Computed values

Calculations on a Ni(Si) center in c-silicon (charge +1, spin 1/2, about C3v symmetry, nucleus: Ni with 4 Si at 2.28 to 2.29 Å, part of the defect and with the most spin) with DFT-HSE06 (remark: not checked against measurements; sensitive to the k-mesh; rough, as it's sensitive to the k-mesh) yield a nickel-61 quadrupolar coupling constant C_Q of -30.7 MHz and an EFG asymmetry parameter η of 0.00.
With r2SCAN on HSE06 geometries, we obtain for a Ni(Si) center in 4H-silicon carbide (4H polytype, charge -2, spin 1, on the hexagonal site of Si, about C3v symmetry, nucleus: Ni with 4 C at 2.01 to 2.03 Å, part of the defect and with the most spin) (remark: not checked against measurements) a nickel-61 quadrupolar coupling constant C_Q of -40.1 MHz.
With DFT-HSE06, we obtain for a Ni(Zn) center in wurtzite zinc(II) oxide (charge +1, spin 3/2, about C3v symmetry, nucleus: Ni with 4 O at 1.86 to 1.87 Å, part of the defect and with the most spin) (remark: not checked against measurements) a nickel-61 quadrupolar coupling constant C_Q of -2.39 MHz and an EFG asymmetry parameter η of 0.00.